Formula, Space group, System, Method, Remark, Result
"Ge(111), with one H on each top Ge atom, after adsorbing 4.8 HCl per nm²", -, 1.25 nm² cell, rev-vdW-DF2//r2SCAN+rVV10, "a rebuilt layer, which a real surface needn't reach; r2SCAN+rVV10 missed its lab check on level shifts", shift of the vacuum level from the unmodified surface (against the potential deep in the slab) 0.73 eV
amorphous In-Ga mixed oxide with a molar In-to-Ga ratio of 1:5, -, "O atom (bonded to 3 Ga; 2.65 Å from the defect) at an O vacancy (charge 0; the missing O was bonded to 3 Ga; nearest metals Ga at 1.4 Å, Ga at 1.7 Å, Ga at 2.1 Å, Ga at 3.1 Å and Ga at 3.6 Å)", LAK on r2SCAN geometries, such values missed their lab check; a learned potential made the glass, quadrupole coupling C_Q of ¹⁷O 3.71 MHz
cubic LiF (lithium fluoride), #225, "cleavage along the (211) plane, interlayer spacing 0.81 Å at the cut, mixed Li/F termination on both faces", r2SCAN, -, traction (at a rigid opening of 0.15 Å) 10.2 GPa; traction (at a rigid opening of 0.3 Å) 16.3 GPa; traction (at a rigid opening of 0.45 Å) 19.9 GPa; traction (at a rigid opening of 0.6 Å) 21.6 GPa; traction (at a rigid opening of 0.68 Å) 21.5 GPa; traction (at a rigid opening of 0.8 Å) 21.4 GPa
2H-aluminum nitride, -, "Sc_Al-V_Al, μ_tot(q = -1) = 2 μB, μ_tot(q = -2) = 1 μB", HSE06, such values missed their lab check, "relaxation energy (charge -1, from the geometry of charge -2) 0.71 eV; Huang Rhys factor (charge -1, from the geometry of charge -2) 12; effective phonon energy (charge -1, along the -1/-2 configuration coordinate) 51 meV; relaxation energy (charge -2, from the geometry of charge -1) 0.72 eV; Huang Rhys factor (charge -2, from the geometry of charge -1) 11; effective phonon energy (charge -2, along the -1/-2 configuration coordinate) 54 meV"
monoclinic HfO2, P21/c, "Lu on Hf's site next to Sc on Hf's site, in its lowest form at each charge", HSE06, not checked against measurements, change in formation energy at a hydrostatic volume change of -1.5% (charge 0) 152 meV; change in formation energy at a hydrostatic volume change of +1.5% (charge 0) -140 meV; change in formation energy at -2% biaxial strain in the (001) plane (charge 0) 240 meV; change in formation energy at +2% biaxial strain in the (001) plane (charge 0) -297 meV; change in formation energy at -1% strain under uniaxial stress along [100] (charge 0) 76 meV; change in formation energy at +1% strain under uniaxial stress along [100] (charge 0) -77 meV
interstitial H near the interface of Hf0.5Zr0.5O2/SiO2 on Si(001), -, "0.7 Å into the amorphous SiO2 from interface 2, the first interface of SiO2 with Hf0.5Zr0.5O2, bonded to 1 O at charge +1, bonded to 1 Hf at charge -1", HSE06, "one site in one model; the H stays a proton, with its electrons on the stack's own atoms; its depth differs with its charge; this method missed its lab check", effective correlation energy U (charge 0) -4.04 eV
uncovered InAs(110) surface, -, "reaction NH3 → NH2* + H* (dissociative adsorption), 1.57 nm² surface cell", ωB97M-V//r2SCAN+rVV10, r2SCAN+rVV10 missed its lab check on barriers, activation barrier (from the adsorbed state) 2.28 eV; transition-state energy (relative to the separated reactants) 1.12 eV; reverse barrier 0.62 eV
RuSi, Pm-3m, "in uniaxial strain normal to (111), lateral lattice held", r2SCAN, past the first instability in r2SCAN, stiffness of the softest long-wavelength acoustic wave (at 9% tensile strain) 48.6 GPa; stiffness of the softest long-wavelength acoustic wave (at 12% tensile strain) 36.6 GPa; stiffness of the softest long-wavelength acoustic wave (at 21% tensile strain) 3.2 GPa
BN, F-43m, "C on N's site next to C on N's site, charge -1, spin 1/2, about C2v symmetry, nucleus: N with 4 B at 1.55 to 1.58 Å, 2.56 Å from the atom with the most spin, mean of 4 alike", HSE06, -, isotropic ¹⁴N hyperfine coupling a 1.73 MHz; axial ¹⁴N hyperfine coupling b (A∥ = a + 2b) 0.75 MHz; quadrupole coupling eQVzz/h of ¹⁴N -0.23 MHz; field-gradient asymmetry η 0.14; net spin on the atom (in its Voronoi cell) 0.011 electrons; net s spin on the atom (in its PAW sphere) 0.001 electrons
suspended 6-cation-layer-thick TiO2 membrane cut parallel to the (101) plane of anatase (I41/amd), -, "bare 2×1 supercell of 39 Å² with 1 La substituting for Ti and 1 interstitial H, dopants at mid-film", one-shot HSE06 on r2SCAN+rVV10 orbitals and geometries, not checked against measurements; one-shot gaps come out too wide in this compound; the k-mesh can miss a band edge, electron affinity (face with the higher vacuum level) 4.09 eV; electron affinity (face with the lower vacuum level) 3.97 eV; theoretical band gap (counting any surface states) 4.24 eV
amorphous indium gallium zinc oxide with an atomic ratio of In:Ga:Zn = 3:2:1, -, "O atom (bonded to 4 In; 2.63 Å from the defect) at an O vacancy holding two H (charge 0; as two H on metals; the missing O was bonded to 3 In and 1 Ga; nearest metals In at 2.1 Å, Ga at 2.2 Å, In at 2.4 Å, In at 2.4 Å and Ga at 3.7 Å)", r2SCAN, "such values missed their lab check; a learned potential made the glass; the sign means little, as η is near 1", quadrupole coupling C_Q of ¹⁷O 1.84 MHz; field-gradient asymmetry η 0.98
amorphous indium gallium zinc oxide with an atomic ratio of In:Ga:Zn = 2:1:3, -, "O atom (neighbours Zn at 1.85 Å (which has 3 O), Zn at 1.93 Å (4 O), In at 2.07 Å (5 O); 3.37 Å from the defect) at an O vacancy (charge +2; the missing O was bonded to 1 Ga and 3 Zn; nearest metals Zn at 2.3 Å, Zn at 2.4 Å, Zn at 2.6 Å, Ga at 3.0 Å and Zn at 3.4 Å), 1 eV smearing, energy calibration from the experimental ZnO peak position", r2SCAN with half a core hole, not checked against measurements; a learned potential made the glass, peak cross-section of the O K-edge absorption (1st of 4 peaks) 1.03 Mb; peak cross-section of the O K-edge absorption (2nd of 4 peaks) 0.92 Mb; peak cross-section of the O K-edge absorption (3rd of 4 peaks) 0.65 Mb; peak cross-section of the O K-edge absorption (4th of 4 peaks) 0.45 Mb
single adatom of Fe on a one-layer-thick MoTe2 sheet, -, -, r2SCAN+rVV10, -, distance to the nearest Te atom (at its lowest site) 2.42 Å; height above the clean surface's outermost atom (at its lowest site) 0.99 Å; Bader charge (at its lowest site) 0.32 e; magnitude of its Hirshfeld spin moment (at its lowest site) 2.46 μB
the reaction CH3CH2OH* → CH3CHOH* + H* on Ru(0001) precovered with 1.9 (Cp) per nm², -, 1.59 nm² cell, RPBE//rev-vdW-DF2, -, reverse activation barrier from the separately adsorbed products 0.79 eV
amorphous Ga-Zn mixed oxide with a molar Ga-to-Zn ratio of 2:1, -, "Ga atom (bonded to 4 O at 1.81 to 1.86 Å), pristine, quenched model 6", HSE06 on r2SCAN geometries, such values missed their lab check; a learned potential made the glass, quadrupole coupling C_Q of ⁷¹Ga 19.0 MHz
polar orthorhombic (Pca21) ZrO2 with Ce on 12.5% of the cation sites, -, "clamped to the polar phase's (001) plane at +2% biaxial strain, in its own lowest orientation, one quasi-random Zr28Ce4O64 cell", LDA, not checked against measurements, energy relative to the polar Pca21 film -10.8 meV per formula unit
TaSi2, P6222, "dissolved K, rich limits set by the pure elements or spontaneous vacancies, ignoring other compounds", PBEsol on r2SCAN geometries, the same calculation in r2SCAN missed its lab check, "equilibrium activation energy of diffusion by Si vacancies, from its most stable site (Ta-rich) 2.04 eV; equilibrium activation energy of diffusion by Si vacancies, from its most stable site (Si-rich) 4.71 eV"
elementary step CH2NHC* → CHNHC* + H* at the Co/Si-terminated (110) surface of CoSi2, -, -, harmonic transition-state theory on rev-vdW-DF2, this method missed its lab check on barriers, "log10 of the forward rate constant in s⁻¹ (200 °C) 8.8; log10 of the forward rate constant in s⁻¹ (300 °C) 9.5; log10 of the forward rate constant in s⁻¹ (400 °C) 10.1; log10 of the backward rate constant in s⁻¹ (300 °C, per site at unit coverages) 9.0"
monoclinic zirconia, -, "Nb_Zr-F_i, q = +1, S = 1/2, approximately C1 symmetry", r2SCAN on HSE06 geometries, "a lower, rearranged state exists", net spin on all the F atoms 0.09 electrons; net spin on all the Nb atoms 0.00 electrons; net spin on all the O atoms 0.93 electrons; net spin on all the Zr atoms -0.02 electrons
MoO2Cl2 on pristine cubic (zinc-blende) ZnS(110), -, 0.82 intact molecules per nm², r2SCAN+rVV10, this method missed its lab check, adsorption energy (negative if bound) -1.20 eV
"aq. H2O2 oxidation of SiF3-Ge(SiH3)3 (Si-Ge bond, SiGe cluster model)", -, "reactants plus 3 explicit H2O, etchant conc. 1 M, multistep oxidative route", ωB97M-V/C-PCM//B3LYP-D4, this method missed its lab check, "Gibbs energy of the reactant complex relative to the separated reactants (25 °C) 29.5 kJ/mol; Gibbs energy of the first transition state relative to the separated reactants (Si-O forms and H transfer, 25 °C) 33.8 kJ/mol; Gibbs energy of the intermediate relative to the separated reactants (adduct, 25 °C) 41.9 kJ/mol; Gibbs energy of the second transition state relative to the separated reactants (Ge-O forms, Si-Ge breaks, O-O breaks and H transfer, 25 °C) 67.2 kJ/mol; Gibbs energy of the product complex relative to the separated reactants (25 °C) -418.5 kJ/mol"
aqueous cleavage of the Si-O bond of Si(OH)2-O in the ring Si(OH)2O(SiH2O)3 (a cluster model of SiO2) by two HF, -, "3 additional explicit water molecules, 1 M preassociated etchant, associative pathway", ωB97M-V/C-PCM//B3LYP-D4, this method missed its lab check; the change with temperature is unreliable, "log10 of the Eyring rate per bond in s⁻¹ (80 °C, 1 mol/L of preassociated etchant) 1.8"
amorphous form of Ga2O3, -, "O atom (bonded to 2 Ga; to 3 Ga without the defect; 1.60 Å from the defect) at interstitial H (charge -1; as a hydroxyl; nearest metals Ga at 2.4 Å, Ga at 2.4 Å, Ga at 2.5 Å, Ga at 3.0 Å and Ga at 3.2 Å)", r2SCAN, "not checked against measurements; a learned potential made the glass; metals trap two of the electrons; without the cell's charged background, about 0.2 eV higher per unit of positive charge; with the core hole its sign may differ", initial-state O 1s binding-energy shift (relative to its element's mean in the defect-free film) -0.57 eV; initial-state O 1s binding-energy shift (relative to the same atom without the defect) -0.75 eV
cubic Y2O3, Ia-3, "Si on Y's site next to interstitial H, charge +2, C1 symmetry, local vibrational mode: the highest of 7, mainly a stretch of O-H", RPBE at r2SCAN's lattice, "rough, as the stretch pulls hard on its neighbours", harmonic wavenumber 3209 cm-1
elementary step HCOOH* → CHOH* + O* on Rh(111) precovered with 1.9 cyclopentadienyl groups per nm², -, surface cell area 1.57 nm², r2SCAN+rVV10//rev-vdW-DF2, the same calculation in rev-vdW-DF2 missed its lab check on clean surfaces' barriers; an adsorbed state may be short-lived; the slab's lower magnetic state isn't used, activation barrier from the adsorbed reactant 0.90 eV
hexagonal MoP (molybdenum phosphide), #187, "vacancy-assisted iridium migration, substitutional on the Mo site, paired with V_Mo", RPBE on r2SCAN geometries, not checked against measurements; a structure wasn't relaxed in its final electronic state; a saddle isn't fully relaxed; an upper bound; activation energies built on it missed their lab check, migration barrier (within the (001) plane) 3.74 eV; upper bound on the migration barrier (in all three dimensions) 5.18 eV; top of the highest hop in which the guest moves (above the lowest guest-vacancy pair) 1.56 eV
4H-silicon carbide, -, "Mg_Si-P_Si, lowest-energy configuration for each charge state", HSE06, not checked against measurements, transition level above the valence band top at a hydrostatic volume change of -1.5% (+1/0) 0.345 eV; transition level above the valence band top at a hydrostatic volume change of +1.5% (+1/0) 0.345 eV; transition level above the valence band top at -2% biaxial strain in the (001) plane (+1/0) 0.259 eV; transition level above the valence band top at +2% biaxial strain in the (001) plane (+1/0) 0.325 eV; transition level above the valence band top at -1% strain under uniaxial stress along [100] in the most favourable orientation (+1/0) 0.268 eV; transition level above the valence band top at +1% strain under uniaxial stress along [100] in the most favourable orientation (+1/0) 0.317 eV
(CH3)2NNH2* dissociation to CH3N(CH2)NH2* + H* on (CH3)3CN/Mo(110) with 2.9 (CH3)3CN species/nm², -, surface cell area 1.75 nm², r2SCAN+rVV10//rev-vdW-DF2, the same calculation in rev-vdW-DF2 missed its lab check on clean surfaces' barriers; the clean surface's cell may differ in width, "energy of the transition state less that on the clean surface, both relative to the gas 1.19 eV"
otherwise bare GaSb(110), -, "reaction CH3* → CH2* + H* (decomposition of an adsorbed fragment; the group's H moves to a surface Ga atom that is two bonds from its site, and its C atom bonds to a surface Sb atom that is bonded to its site) at two bonded surface atoms (Ga-CH3 and Sb-H), 1.58 nm² surface cell", r2SCAN+rVV10, a structure isn't fully relaxed, H-Ga distance at the transition state (a bond that the reaction forms) 1.67 Å; C-Sb distance at the transition state (a bond that the reaction forms) 3.12 Å; C-H distance at the transition state (a bond that the reaction breaks) 2.03 Å; lower bound on the transition state's imaginary frequency 914 cm-1
interstitial H in amorphous InGaZnO4 of low density (4.75 g/cm³), -, 168-atom sample no. 3, HISS, "a learned potential made the glass; the activation energy is too high, to judge by measurements", long-range migration barrier from the deepest site (charge +1) 1.74 eV
F at the coincidence-site-lattice interface Ru(0001)/β-Si3N4(0001), -, "solute coverage 1 atom per 1.58 nm², 25:3 coincidence cell, 30° rotation, Si3N4 strained 2.6% and 2.6%", r2SCAN, "this method missed its lab check; an idealized interface, with no sites tried inside the Si3N4; the fracture surfaces are metastable; includes a transfer of charge that parted faces wouldn't have", Rice-Wang change in the work of separation per solute atom (negative if embrittling) (solute on the Si3N4 fracture surface) -2.25 eV; change in the work of separation per area (solute on the Si3N4 fracture surface) -0.23 J/m²
gallium-doped wurtzite Zn0.67Mg0.33O (8.33% of the cation sites) with 4.17% compensating cation vacancies, -, "fully relaxed, single Zn26Mg16Ga4O48 SQS, single domain", r2SCAN, not checked against measurements, elastic constant C11 195 GPa; elastic constant C12 110 GPa; elastic constant C13 97 GPa; elastic constant C33 151 GPa; elastic constant C44 42 GPa